{"formula": "tetragonal P42/nmc ZrO2 with Ge substituting 6.25% of the cations", "case": "in-plane lattice fixed to the polar phase's (111) plane at -1% biaxial strain, most stable orientation of this phase, one Zr30Ge2O64 special quasirandom structure", "xc": "r2SCAN+rVV10", "average Z*_Born(Ge) [e]": 3.94, "average Z*_Born(Zr) [e]": 5.41, "average Z*_Born(O) [e]": -2.66}
{"formula": "3.12 cat.% Ge-doped tetragonal Hf0.5Zr0.5O2 (P42/nmc) with 1.56% uncompensated O vacancies per O site", "case": "fully relaxed, single Zr16Hf15GeO63 SQS", "xc": "r2SCAN+rVV10", "remark": "the tetragonal cell is distorted, and is tetragonal only on average; the atoms moved further after the cell was relaxed, which leaves some stress", "average Z*_Born(Ge) [e]": 2.84, "average Z*_Born(Hf) [e]": 5.29, "average Z*_Born(Zr) [e]": 5.38, "average Z*_Born(O) [e]": -2.67}
{"formula": "tetragonal P42/nmc HfO2 with Ge substituting 18.8% of the cations", "case": "fully relaxed, single Hf26Ge6O64 SQS", "xc": "r2SCAN+rVV10", "remark": "the tetragonal cell is distorted, and is tetragonal only on average", "average Z*_Born(Ge) [e]": 4.16, "average Z*_Born(Hf) [e]": 5.16, "average Z*_Born(O) [e]": -2.49}